Computed values

NbThN3 (space group Cmcm); r2SCAN shifted to the HSE06 gap; refractive index n (λ → ∞): 2.82; ε∞: 7.93; real refractive index (589 nm): 3.05; birefringence in the long-wavelength limit: 0.121; optical birefringence at 589 nm: 0.190; threshold energy for direct absorption of 1 per micrometer: 2.51 eV
UPa3Rb4S12 (space group Im-3m); r2SCAN+rVV10 shifted to the HSE06 gap; refractive index n (λ → ∞): 2.65; ε∞: 7.01; real refractive index (589 nm): 3.27; threshold energy for direct absorption of 1 per micrometer: 1.81 eV; computed optical absorption onset relative to Eg: 0.01 eV; threshold energy for direct absorption of 10 per micrometer: 1.90 eV
KInUCl6 (space group P-31c); r2SCAN+U shifted to the HSE06 gap; refractive index n (λ → ∞): 1.73; ε∞: 2.98; real refractive index (589 nm): 1.77; birefringence in the long-wavelength limit: 0.055; optical birefringence at 589 nm: 0.064; Abbe coefficient: 24
Ca6AsP2Cl3 (space group C2/m); r2SCAN+rVV10 shifted to the HSE06 gap; refractive index n (λ → ∞): 2.31; ε∞: 5.34; real refractive index (589 nm): 2.58; birefringence in the long-wavelength limit: 0.053; optical birefringence at 589 nm: 0.160; threshold energy for direct absorption of 1 per micrometer: 2.41 eV
Tl3CeBr2Cl6 (space group P2/m); r2SCAN+rVV10 shifted to the HSE06 gap; refractive index n (λ → ∞): 2.17; ε∞: 4.69; real refractive index (589 nm): 2.27; birefringence in the long-wavelength limit: 0.370; optical birefringence at 589 nm: 0.440; threshold energy for direct absorption of 1 per micrometer: 1.21 eV
CaO2 (space group I4/mmm); r2SCAN shifted to the HSE06 gap; refractive index n (λ → ∞): 1.77; ε∞: 3.13; real refractive index (589 nm): 1.79; birefringence in the long-wavelength limit: 0.166; optical birefringence at 589 nm: 0.174; Abbe coefficient: 49 [experiment: refractive index = 1.895 (tetragonal, at 589 nm)]
InNa5S4 (space group P2_1/m); r2SCAN shifted to the HSE06 gap; refractive index n (λ → ∞): 1.97; ε∞: 3.89; real refractive index (589 nm): 2.06; birefringence in the long-wavelength limit: 0.022; optical birefringence at 589 nm: 0.033; Abbe coefficient: 14
BaGeN2 (space group Cmce); r2SCAN shifted to the HSE06 gap; refractive index n (λ → ∞): 2.25; ε∞: 5.07; real refractive index (589 nm): 2.33; birefringence in the long-wavelength limit: 0.019; optical birefringence at 589 nm: 0.022; Abbe coefficient: 21
Cs2TeI4Cl2 (space group I4/mmm); r2SCAN+rVV10 shifted to the HSE06 gap; refractive index n (λ → ∞): 2.35; ε∞: 5.53; real refractive index (589 nm): 2.84; birefringence in the long-wavelength limit: 0.429; optical birefringence at 589 nm: 0.931; threshold energy for direct absorption of 1 per micrometer: 2.40 eV
CrMn3O6 (space group R-3); r2SCAN+U shifted to the HSE06 gap; refractive index n (λ → ∞): 2.50; ε∞: 6.23; real refractive index (589 nm): 2.93; birefringence in the long-wavelength limit: 0.029; optical birefringence at 589 nm: 0.288; threshold energy for direct absorption of 1 per micrometer: 2.11 eV
Rb2Eu2SbAs (space group P4mm); r2SCAN+rVV10 shifted to the HSE06 gap; refractive index n (λ → ∞): 2.51; ε∞: 6.30; real refractive index (589 nm): 2.19; birefringence in the long-wavelength limit: 0.178; optical birefringence at 589 nm: 0.251; threshold energy for direct absorption of 1 per micrometer: 1.53 eV
HgBaGeSe4 (space group Ama2); r2SCAN+rVV10 shifted to the HSE06 gap; refractive index n (λ → ∞): 2.53; ε∞: 6.38; real refractive index (589 nm): 2.76; birefringence in the long-wavelength limit: 0.232; optical birefringence at 589 nm: 0.276; threshold energy for direct absorption of 1 per micrometer: 2.64 eV
MgCo3P4O14 (space group P2_1/c); r2SCAN+U shifted to the HSE06 gap; refractive index n (λ → ∞): 1.72; ε∞: 2.94; real refractive index (589 nm): 1.73; birefringence in the long-wavelength limit: 0.007; optical birefringence at 589 nm: 0.008; Abbe coefficient: 61
MnNaP (space group P4/nmm); r2SCAN shifted to the HSE06 gap; refractive index n (λ → ∞): 2.80; ε∞: 7.84; real refractive index (589 nm): 3.40; birefringence in the long-wavelength limit: 0.325; optical birefringence at 589 nm: 0.658; threshold energy for direct absorption of 1 per micrometer: 2.14 eV
C12H32Br2CoO10 (space group P-1); r2SCAN+rVV10 shifted to the HSE06 gap; refractive index n (λ → ∞): 1.53; ε∞: 2.33; real refractive index (589 nm): 1.54; birefringence in the long-wavelength limit: 0.050; optical birefringence at 589 nm: 0.052; Abbe coefficient: 79
Yb5O10Se2Cl3 (space group C2/m); r2SCAN shifted to the HSE06 gap; refractive index n (λ → ∞): 1.86; ε∞: 3.46; real refractive index (589 nm): 1.89; birefringence in the long-wavelength limit: 0.096; optical birefringence at 589 nm: 0.105; Abbe coefficient: 38